DFT results

| crystal | space group | system | theory | remark | a_iso(²⁷Al) [MHz] | ²⁷Al anisotropic hyperfine constant b (A∥ = a + 2b) [MHz] |
|---|---|---|---|---|---|---|
| theta-Al2O3 | C2/m | N on O's site, charge +2, spin 1/2, on the O site with 3 Al at a mean 1.83 Å, about C1 symmetry, nucleus: Al with 3 O at 1.72 to 1.75 Å and 1 N at 1.91 Å, 1.91 Å from the atom with the most spin | DD-PBE0 on HSE06 geometries | the isotropic part lacks core polarization | -25.6 | 1.38 |
| wurtzite AlN | P63mc | point defect N_Al, charge -2, spin 1, about Cs symmetry, nucleus: Al with 4 N at 1.88 to 1.89 Å, 4.47 Å from the atom with the most spin, mean of 2 alike | hybrid DFT (HSE06) | the isotropic part lacks core polarization | 2.45 | 0.38 |